{"compound": "monoclinic Zr₂NbSe₆", "space_group": "C2/m", "method": "r2SCAN+SOC", "DOS near E_F (about ±0.2 eV) [states/eV per atom]": 0.366}
{"compound": "cubic Ti₄Ir₇Si₆", "space_group": "Im3̄m", "system": "vanadium substitutional on titanium, on 1 of 8 sublattice sites", "method": "DFT (r2SCAN)", "substitution energy E_sub [eV]": 0.9}
{"compound": "monoclinic TaMo₄S₆Se₄", "space_group": "Cm", "system": "iodine substitutional on selenium (I_Se) (site 2 of 4), on 1 of 8 sublattice sites", "method": "r2SCAN+D3(BJ)", "lattice parameter along the a axis [Å]": 12.72, "lattice parameter b [Å]": 3.276, "unit-cell edge length c [Å]": 14.89, "mean dopant-site bond length (CN = 3) [Å]": 2.723, "lattice volume change on a per-atom basis [%]": 2.035}
{"compound": "monoclinic Mn₃V₂PtC₂", "space_group": "Cm", "method": "r2SCAN+rVV10", "remark": "doubtful", "DOS near E_F (about ±0.4 eV) [states/eV per atom]": 0.612, "spin polarization near the Fermi level [%]": 5.93, "max. atomic spin moment m_s [μB]": 2.625}
{"compound": "BaMgAgGe2", "space_group": "I-4m2", "method": "r2SCAN+SOC", "remark": "doubtful: it includes the strain energy of another functional's geometry", "E_form [eV atom⁻¹]": -0.5}
{"compound": "tetragonal Sc₅Ir₄Ga", "space_group": "P4/mmm", "method": "DFT-LDA", "remark": "doubtful: it includes the strain energy of another functional's geometry", "E_form [eV atom⁻¹]": -1.0}
{"compound": "Fe4PtPd2Ni3", "space_group": "P4mm", "system": "Cr substituting for Fe (site 4 of 4), 25% Cr", "method": "optB86b-vdW", "DOS near E_F (about ±0.4 eV) [states/eV per atom]": 1.104, "spin polarization near the Fermi level [%]": -28.24, "total spin magnetic moment of the cell [μB]": 10.21, "max. atomic spin moment m_s [μB]": 2.813}
{"compound": "orthorhombic CaMg₅Pt₆", "space_group": "Cmmm", "method": "PET-MAD-S 1.6 (machine-learned potential)", "bulk modulus [GPa]": 106}